DFT results

Q: What does r²SCAN on HSE06 geometries give for the Co(Si) defect in diamond cubic silicon (charge -1, spin 1, about Cs symmetry, nucleus: Co with 4 Si at 2.31 to 2.33 Å, part of the defect and with the most spin)?
A: The net spin on the atom (in its Voronoi cell) is 1.583 electrons.

Task: estimate the r²SCAN + Landauer transport result for Σ3 (112)[11̄0] symmetric tilt grain boundary of CsCl-structured NiAl with substitutional Ta on Ni sites (solute coverage 4.98 atoms/nm²) (remark: this method missed its lab check on pure metals' clean boundaries; may not be converged).
Answer: specific resistance added to the clean boundary's 0.935 fΩ m², specific resistance 1.23 fΩ m², mean electron reflection probability 56.2 % and Landauer conductance per area 0.4584 ×10¹⁵ S/m²

Q: What does r²SCAN + Landauer transport give for the CsCl-type IrAl(110) / Si-terminated fluorite NiSi2(111) junction (listed from the bottom up, strained by up to 1.6%, each crystal's close-packed rows turned from the last one's by 9°) (remark: this method missed its lab check on sharp joins of pure metals; an idealized interface)?
A: The specific resistance is 6.15 fΩ m², the mean electron reflection probability (incident from the lower IrAl) is 62.7 %, the mean electron reflection probability (incident from the upper NiSi2) is 79.5 % and the Landauer conductance per area is 0.1156 ×10¹⁵ S/m².

Q: What does one-shot HSE06 on r²SCAN+rVV10 orbitals and geometries give for a substrate-free Hf₀.₅Zr₀.₅O₂ film 6 cation layers thick, cut parallel to the (110) plane of the tetragonal P42/nmc crystal (orientation referred to a 3.6 Å × 3.6 Å × 5.2 Å cell, cation planes alternately Hf and Zr, 1 surface O per 26 Å² on each face replaced with 2 Cl apiece) (remark: not checked against measurements; the film left that phase as it relaxed, and what it became depends on the search; the k-mesh can miss a band edge)?
A: The ionisation energy (mean of both faces) is 8.36 eV, the electron affinity (mean of both faces) is 3.92 eV and the theoretical band gap (counting any surface states) is 4.4 eV.

Q: What does transition-state theory on ωB97M-V//PBE0-D3(BJ) give for the gas-phase reaction GaMe2(O2CH) → GaHMe2 + CO2 (remark: not checked against measurements)?
A: The log10 of the high-pressure rate constant in s⁻¹ (200 °C) is -3.5, the log10 of the high-pressure rate constant in s⁻¹ (300 °C) is -0.5 and the log10 of the high-pressure rate constant in s⁻¹ (400 °C) is 1.6.

Task: estimate the PBEsol on r²SCAN geometries result for Ag dissolved in pentatitanium trisilicide in P6₃/mcm, #193 (rich conditions defined by equilibrium with the elemental solids or by vacancy formation energies falling to zero, other intermetallic or compound phases disregarded) (remark: not checked against measurements).
Answer: equilibrium activation energy of diffusion as an interstitial, from its most stable site (Ti-rich) 1.84 eV and equilibrium activation energy of diffusion as an interstitial, from its most stable site (Si-rich) 2.10 eV

Task: estimate the r²SCAN+rVV10//rev-vdW-DF2 result for the reaction Ru(CH2CHCHCH2)(PhEt)* → Ru(CH2CHCHCH)(PhEt)* + H* on Ru(0001) precovered with 0.6 PhEt per nm² (1.59 nm² cell, PhEt: ethylbenzene) (remark: the same calculation in rev-vdW-DF2 missed its lab check on clean surfaces' barriers).
Answer: activation barrier from the adsorbed reactant 0.33 eV and energy of the transition state relative to the gas-phase reactant -2.94 eV

Task: estimate the r2SCAN meta-GGA result for an O atom (bonded to 2 In and 1 Ga; to 2 In and 2 Ga without the defect; 3.13 Å from the defect) at interstitial H (charge -1; as H on metal; nearest metals Ga at 1.7 Å, Ga at 1.8 Å, Ga at 2.3 Å, Ga at 2.8 Å and In at 3.3 Å) in amorphous In-Ga oxide (In:Ga = 1:5) (remark: not checked against measurements; a learned potential made the glass; usually not the lowest form at this charge; without the cell's charged background, about 0.2 eV higher per unit of positive charge; with the core hole its sign may differ).
Answer: initial-state O 1s binding-energy shift (relative to its element's mean in the defect-free film) -0.35 eV and initial-state O 1s binding-energy shift (relative to the same atom without the defect) 0.09 eV

Q: What does DFT (PBEsol) give for Cu_2/m-HfO₂(1̄11) (clean surface) (lowest-energy geometry found, no chemical reaction with the support) (remark: the same calculation in r2SCAN+rVV10 missed its lab check)?
A: The binding energy per atom against isolated adatoms (positive if bound) is 0.96 eV, the energy to detach one atom as an isolated adatom is 1.92 eV, the energy per atom relative to the bulk metal is 1.65 eV and the binding energy per atom against free atoms (positive if bound) is 2.43 eV.

Q: What does harmonic transition-state theory on r²SCAN+rVV10//rev-vdW-DF2 give for the reaction CH3NH* → CH3* + NH* on Rh(111) (remark: the same calculation in rev-vdW-DF2 missed its lab check on barriers; the slab's lower magnetic state isn't used)?
A: The log10 of the forward rate constant in s⁻¹ (200 °C) is -1.7, the log10 of the forward rate constant in s⁻¹ (300 °C) is 0.9, the log10 of the forward rate constant in s⁻¹ (400 °C) is 2.7 and the log10 of the backward rate constant in s⁻¹ (300 °C, per site at unit coverages) is -3.8.

Task: estimate the transition-state theory on CCSD(T)//PBE0-D3(BJ) result for the gas-phase reaction GaMe3 + HF → GaMe2F + CH4 (remark: not checked against measurements; the barrier from the reactants' complex may be much higher).
Answer: log10 of the rate per molecule in s⁻¹ under 100 Pa of the co-reactant (200 °C) 0.4, log10 of the rate per molecule in s⁻¹ under 100 Pa of the co-reactant (300 °C) 0.9 and log10 of the rate per molecule in s⁻¹ under 100 Pa of the co-reactant (400 °C) 1.2

Task: estimate the HISS result for the Te(O) defect in quartz (silica) in P3₂21, #154 (net magnetization 1 μB (q = +3), 2 μB (q = +2)) (remark: it has rearranged away from the named sites; an unsure charge correction; such values missed their lab check).
Answer: vertical emission energy if radiative (electron capture at charge +3) 5.23 eV and vertical photoionization energy (hole release from charge +3) 3.75 eV

Task: estimate the ωB97M-V//ωB97X-D3(BJ) result for the gas-phase dissociation GaF2Cl⁻ → GaF2 + Cl⁻ (remark: not checked against measurements).
Answer: dissociation energy at 0 K 2.37 eV

Task: estimate the RPBE//rev-vdW-DF2 result for SiFCH₃ adspecies on the Si termination of CoSi₂(111) (remark: the same calculation in rev-vdW-DF2 missed its lab check).
Answer: formation energy (against CH4(g), SiH4(g), HF(g) and H2(g)) -1.09 eV

Q: What does B2GP-PLYP-D3(BJ)//ωB97X-D3(BJ) give for the gas-phase dissociative electron attachment e⁻ + InMe2(CH2Ph) → InMe2 + CH2Ph⁻ (remark: not checked against measurements)?
A: The thermochemical threshold energy at 0 K is 1.43 eV.

Task: estimate the r²SCAN+rVV10 result for NH3 adsorbed on fluorinated hexagonal La2O3(0001), with 15.0 F per nm² (molecularly adsorbed at 0.83 per nm²) (remark: one of several forms of this termination; the surface is metastable, as it has a lower form).
Answer: net Bader charge on the adsorbate 0.08 e and vacuum level shift on adsorption -0.76 eV